compound, system, theory, remark, result
gas-phase reaction Ga(nacnac) → Ga + nacnac, "nacnac: N,N'-dimethyl-2,4-pentanediiminato", a collision-limit estimate on PBE0-D3(BJ), not checked against measurements, log₁₀ of the upper-bound high-pressure-limit rate coefficient in s⁻¹ at 200 °C -24.2; log₁₀ of the upper-bound high-pressure-limit rate coefficient in s⁻¹ at 300 °C -16.8; log₁₀ of the upper-bound high-pressure-limit rate coefficient in s⁻¹ at 400 °C -11.6
"InGaZnO4 (amorphous, quench rate = 270 K/ps)", "Zn atom (bonded to 6 O; 3.84 Å from the defect) at an O vacancy holding two H (charge 0; as two H on metals; the missing O was bonded to 1 In, 1 Ga and 2 Zn; nearest metals Ga at 1.8 Å, Zn at 2.0 Å, In at 2.2 Å, Zn at 2.3 Å and In at 3.6 Å)", LAK on r2SCAN geometries, such values missed their lab check; a learned potential made the glass, ⁶⁷Zn quadrupole coupling constant (C_Q) -15.4 MHz